PBE+U gives Na$_6$NiB$_4$O$_{10}$ (space group P$\bar{1}$) a net magnetization of 0.10 μ_B/atom.
PBE gives the magnesium copper oxide MgCuO2 (space group R-3m) a net magnetization of 0.25 μ_B/atom.
WC gives tetrairon mononitride (space group Pm$\bar{3}$m) (FM ordering) a net magnetization of 1.57 μ_B/atom. In experiments on Fe4N (γ', Pm-3m), the saturation moment per atom is 1.76 μB (low temperature).
PBE predicts that CoPtPdZn (space group Pmm2) ((100)-plane biaxial strain: -1%) has a net magnetization of 0.58 μ_B/atom.
HSE06 predicts that V2SSe3 (space group P3m1) has a net magnetization of 0.33 μ_B/atom.
PBE+U predicts that NaCr4AgO8 (space group Pmmn) has a net magnetization of 0.71 μ_B/atom.
r2SCAN gives Cs2Ni3CrF12 (space group R-3m) a net magnetization of 0.44 μ_B/atom.
vdW-DF-cx predicts that Rb2CuCl4 (space group Cmce) (-1% biaxial strain in the (001) plane) has a net magnetization of 0.13 μ_B/atom.
r2SCAN predicts that CrMnSi2 (space group Pmn21) has a net magnetization of 0.76 μ_B/atom.
rSCAN gives FeSbO4 (space group Cmmm) (+2.4% uniaxial strain along [010], other dimensions held) a net magnetization of 0.00 μ_B/atom.
optB88-vdW gives NaLaRu2O6 (space group I-42m) (+1.6% biaxial strain in the (001) plane) a net magnetization of 0.30 μ_B/atom.
PBE predicts that BaFe2P3 (space group P-1) has a net magnetization of 0.30 μ_B/atom.
PBE gives Mn$_3$IrAl$_3$Sn (space group P$\bar{6}$m2) ((0001)-plane biaxial strain: -1.6%) a net magnetization of 0.68 μ_B/atom.
PBEsol predicts that half-Heusler ErNiBi has a net magnetization of 0.93 μ_B/atom.
PBE gives TiTaRuCo (space group P4mm) (+3% biaxial strain in the (110) plane, other dimensions held) a net magnetization of 0.41 μ_B/atom.
r2SCAN gives Ca$_4$Fe$_2$O$_7$ (space group Cmce) a net magnetization of 0.00 μ_B/atom.